Calculated properties

The (10-10) surface of GaSnSb (space group P63/mmc) was studied in r2SCAN+rVV10, where its surface energy σ equals 0.7 J/m².
A (110) slab of Fr2SrCdAt6 (space group I4/m) was studied in r2SCAN+rVV10, where its surface energy σ equals 0.2 J/m².
Within r²SCAN, a (201) slab of MnPdPt intermetallic (space group Pm) is found to have a surface energy σ of 1.9 J/m².
Within r²SCAN, a (11-20) slab of YFe3Si2 (yttrium iron silicide) (space group P6/mmm) is found to have a surface energy σ of 2.1 J/m².
Within r²SCAN, a (100) slab of Mn5PdPt4 intermetallic (space group C2/m) is found to have a surface energy σ of 2.0 J/m².
Within r²SCAN, a (213) slab of Co5SiB2 (space group I4/mcm) is found to have a surface energy σ of 2.4 J/m².
A (101) slab of MnGe2 (manganese germanide) (space group I4/mcm) was studied in r²SCAN, where its surface energy σ equals 0.9 J/m².
A (0001) slab of CdC2Br2 (space group R-3m) was studied in r2SCAN+D4, where its surface energy σ equals 0.1 J/m².
A (100) slab of Fe3Rh intermetallic (space group Fm-3m) was studied in r²SCAN, where its surface energy σ equals 2.6 J/m².
A (10-11) slab of boron subphosphide (space group R-3m) was studied in r²SCAN, where its surface energy σ equals 2.6 J/m².
Within r2SCAN+rVV10, a (10-17) slab of K2Sb2Te3 (space group R-3m) (remark: perhaps lowered by a distortion) is found to have a surface energy σ of 0.1 J/m².
Within r²SCAN, a (011) slab of FeCo2B (iron cobalt boride) (space group Pnma) is found to have a surface energy σ of 2.7 J/m².
A (001) slab of silver gallium disulfide (space group P2_1/c) was studied in r²SCAN (remark: perhaps lowered by a distortion), where its surface energy σ equals 0.3 J/m².
A (201) slab of vanadium(II) oxide (space group Pmmn) was studied in r²SCAN, where its surface energy σ equals 1.9 J/m².
Within r²SCAN, a (01-12) slab of Al2(CN2)3 (space group R-3c) is found to have a surface energy σ of 0.5 J/m².
Within r2SCAN+D4, a (110) slab of MoO2I2 (space group C2/c) is found to have a surface energy σ of 0.2 J/m².
The (120) surface of BeBrF (space group Pbcm) was studied in r2SCAN+rVV10, where its surface energy σ equals 0.1 J/m².
The (11-20) surface of Fe3NiGe4 (space group R3) was studied in r²SCAN, where its surface energy σ equals 1.1 J/m².
A (001) slab of BiSbCl8 (space group P2_1/c) was studied in r2SCAN+rVV10, where its surface energy σ equals 0.1 J/m².
A (100) slab of Ba2Co3O6(O2) (space group I-42m) was studied in r²SCAN, where its surface energy σ equals 0.6 J/m².
Within GGA-PBEsol, the (10-10) surface of Hf2ZrNi9 (space group P-3m1) (no spin) is found to have a surface energy σ of 2.4 J/m².
A (112) slab of InGe2Sb (space group I-42d) was studied in r2SCAN+rVV10, where its surface energy σ equals 0.7 J/m².
Within r2SCAN+rVV10, a (10-13) slab of Cs3Sb2Br6Cl3 (space group P-3m1) is found to have a surface energy σ of 0.2 J/m².
Within r2SCAN+U, a (112) slab of BaYCuFeO5 (space group P4/nmm) is found to have a surface energy σ of 1.0 J/m².